DFT results

We ran LDA on r²SCAN+rVV10 geometries on tetragonal-phase (P4mm) PbTiO3(001) with RuO2-terminated SrRuO3(001) top and bottom contacts shorted together (tFE = 9 cation layers, PbO-terminated, cubic perovskite SrRuO3 strained to the FE lattice, sharp interfaces, single domain) (remark: the same calculation in HSE06 missed its lab check; the film is so thin that its interfaces distort its middle; a band edge may be pinned at the Fermi level) and found that its electron barrier (interface that the polarization points away from) is 0.62 eV, its electron barrier (interface that the polarization points toward) is 0.07 eV, its hole barrier (interface that the polarization points away from) is 0.85 eV and its hole barrier (interface that the polarization points toward) is 1.41 eV.

We ran GGA-PBEsol on Zr substituting for Al at the Σ9 (221)[1-10] symmetric tilt grain boundary in CsCl-type NiAl (Zr boundary coverage Γ = 1/(0.25 nm²), extension normal to the boundary at 0 K with the in-plane lattice clamped, bicrystal with 56 sites, least width 4.0 Å and 14 Å between adjacent boundaries) (remark: not checked against measurements; a lower structure of the boundary may exist; usually a few % past an instability) and found that its ideal tensile strength (the highest normal stress) is 22.0 GPa.

When H2O2 adsorbed on the fluorinated m-HfO2(-111) surface with a surface F density of 18.3 nm⁻² (adsorbed as the whole molecule, 0.76 per square nanometre) is calculated with rev-vdW-DF2//r²SCAN+rVV10 (remark: not checked against measurements; the surface is metastable, as it has a lower form; a bond of the surface opens), the adsorption energy (negative if bound) is -0.88 eV.

We ran transition-state theory on ωB97M-V//r²SCAN+rVV10 on the reaction SiMe3(NMe2) → SiC5H15N(H)* (in which the surface's O-H bond parts, with what it took from the surface in brackets; SiMe3(NMe2) = (dimethylamino)trimethylsilane) on GaN(0001) slab in which three of every four top gallium atoms carry OH and the fourth carries H2O (at a gas pressure of 10 Pa, in a 1.05 nm² simulation cell) (remark: r2SCAN+rVV10 missed its lab check on sticking probabilities; no saddle was found; the polar slab has an unscreened field; the slab has a lower form) and found that its log10 of the forward rate per site in s⁻¹, ignoring the reverse reaction (250 °C) is 4.3.

When the Kr + Tc system (two neutral atoms in free space) (vs. Ecm, classical scattering on the repulsive part of V(r), lowest state found) is calculated with scalar-relativistic MP2 (remark: not checked against measurements; less sure, as one determinant describes the pair poorly), the momentum-transfer cross section (at 100 eV) is 4.76 Å², the momentum-transfer cross section (at 300 eV) is 3.01 Å², the momentum-transfer cross section (at 1000 eV) is 1.63 Å² and the momentum-transfer cross section (at 3000 eV) is 0.849 Å².

When gaseous FeOF2 (name: difluorooxoiron) is calculated with CCSD(T)//ωB97X-D3(BJ) (remark: not checked against measurements), the vertical ionization energy is 11.97 eV, the vertical electron affinity is 3.05 eV, the adiabatic electron affinity is 3.70 eV and the anion vertical detachment energy is 4.25 eV.

We ran DFT-LDA on layered hexagonal (held flat) GaN with Gd on 8.33% of the cation sites (clamped to the wurtzite phase's (0001) plane at 0% biaxial strain, one quasi-random Ga44Gd4N48 cell) (remark: the same calculation in HSE06 missed its lab check; 4f levels left out) and found that its calculated band gap (counting any defect levels) is 2.02 eV.

We ran r²SCAN on Hf_{Ti} in rutile (TiO2) (net charge 0 e) (remark: such values missed their lab check, which had only other elements) and found that its initial-state Ti 2p binding-energy shift from the perfect crystal (mean over 2 atoms 3.0 Å from the defect's centre) is -0.10 eV.